{"formula": "Co3Si", "sg": "P63/mmc", "xc": "rev-vdW-DF2", "density of states within about 0.4 eV of the Fermi level [states/eV per atom]": 1.313}
{"formula": "Ti2HfIr2CoAlGa", "sg": "I212121", "xc": "OFR2", "density of states within about 0.4 eV of the Fermi level [states/eV per atom]": 0.731}
{"formula": "Ba3NbCr2O9", "sg": "P-3m1", "case": "neutral Nb on the Cr site (NbCr), 30-atom simulation cell", "xc": "DFT (r2SCAN)", "density of states within about 0.4 eV of the Fermi level [states/eV per atom]": 0.005, "net spin moment of the cell [μB]": 3, "largest spin moment on one atom [μB]": 2.460}
{"formula": "Pt2CuAl", "sg": "P4/mmm", "case": "Sn substituting for Pt, 1 in 16", "xc": "hybrid DFT (HSE06)", "density of states within about 0.4 eV of the Fermi level [states/eV per atom]": 0.218}